DFT results

Compound  Case  Functional  Remark  Result
P_S in a puckered SnS single layer without substrate  -  HSE06  such values missed their lab check  (+/0) defect level above the top of the valence band 0.73 eV; (+/0) defect level below the bottom of the conduction band 1.50 eV; (+1/0) charge transition level relative to the vacuum level -4.48 eV; (0/-) defect level above the top of the valence band 0.74 eV; (0/-) defect level below the bottom of the conduction band 1.49 eV; (0/-1) charge transition level relative to the vacuum level -4.47 eV
Sn at the Σ7 (321)[-111] symmetric tilt grain boundary in fcc Au  substituting on the most compressed Au site, one solute atom per 0.95 nm²  r2SCAN  this method missed its lab check  energy of the segregated solute minus that of the solute on a substitutional site in bulk Au -0.12 eV
Cu(111) with adsorbed cyclo-CH2CH2CH2CH2CH2CH2  -  r²SCAN+rVV10//rev-vdW-DF2  the same calculation in rev-vdW-DF2 missed its lab check  adsorbate binding energy (negative = attractive) -0.64 eV; ΔE_f [CH4(g)/H2(g) reference] 3.70 eV
Sc adatom on Al-terminated L12 Al3Sc(110)  non-reconstructed surface, lowest-γ termination  r2SCAN  not checked against measurements; its lowest form is Sc on Al's site plus Al adatom; uses lower magnetic states in which it wasn't relaxed  ΔE_f^eff vs. stoichiometric bulk at 300 °C 0.83 eV
Si0.5Ge0.5(001)-(2×1) with H background coverage around the reaction site, fully strained to Si (−2.0%)  reaction Cl* + H* → HCl(g) (recombinative desorption) at the two atoms of one dimer (Ge-Cl and Ge-H), periodic surface cell, 2.36 nm²  transition-state theory on r²SCAN+rVV10  this method missed its lab check on barriers; one random arrangement of the alloy; the products lie above the transition state  log10 of the rate constant in s⁻¹ at 400 °C -0.1; log10 of the rate constant in s⁻¹ at 600 °C 2.9; log10 of the rate constant in s⁻¹ at 800 °C 4.9; log10 of the rate constant in s⁻¹ at 1000 °C 6.2
dissociative electron capture by Ti(GeH3)Cl3 in the gas phase giving TiCl3 + GeH3⁻  -  B2GP-PLYP-D3(BJ)//ωB97X-D3(BJ)  not checked against measurements  thermochemical onset at 0 K 0.36 eV
reaction Rh(cod)(Cp)* → Rh(cyclo[CCHCHCHCH])(cod)* + H* on Rh(111)  cod: 1,5-cyclooctadiene  rev-vdW-DF2  this method missed its lab check  activation energy (E_a) relative to the adsorbed reactant state 0.51 eV; energy of the activated complex relative to the reactant in the gas phase -1.04 eV
gas-phase electron-impact dissociative ionization e + FeCl2(CO) → FeCl(CO)⁺ + Cl + 2e  -  B2GP-PLYP-D3(BJ)//ωB97X-D3(BJ)  not checked against measurements  thermochemical onset at 0 K 11.66 eV
rs-MgO (16-f.u. supercell, 4 Mg replaced with Be)  single SQS, (111) film under +1% biaxial strain, space group P1  LDA  not checked against measurements; for one orientation of the dopants  strain energy relative to the unstrained cell 3.5 meV per formula unit; in-plane stress (σ_xx + σ_yy)/2 (tensile positive) 3.2 GPa
clean InN (11-20) facet  reaction Si (adatom) + In (top layer) → Si (top layer) + In (adatom) (an adatom's exchange into the top layer), periodic surface cell, 1.40 nm²  rev-vdW-DF2//r²SCAN+rVV10  not checked against measurements  energy of the products relative to the reactants -2.34 eV; ΔE_r to the product at the lowest-energy site found -2.97 eV
interstitial H in amorphous In-Ga oxide (In:Ga = 1:1)  180-atom sample no. 2  HSE06 + transition-state theory with r²SCAN prefactors  a learned potential made the glass; the activation energy is too high, to judge by measurements; the highest saddle's energy is only estimated  log D (base 10, D in cm²/s) for the +1 charge state at 100 °C -18.7; log D (base 10, D in cm²/s) for the +1 charge state at 200 °C -15.0; log D (base 10, D in cm²/s) for the +1 charge state at 300 °C -12.5; log D (base 10, D in cm²/s) for the +1 charge state at 400 °C -10.9
bixbyite diindium trioxide  H(i)-F(i) complex, charge +1, spin 1/2, about C1 symmetry, nucleus: O with 4 In at 2.09 to 2.40 Å, 2.45 Å from the atom with the most spin  r²SCAN on HSE06 geometries  the defect's images may have set the spin's place  electric quadrupole interaction constant eQV_zz/h of O-17 -5.64 MHz; atomic spin population (Voronoi partitioning) 0.359 electrons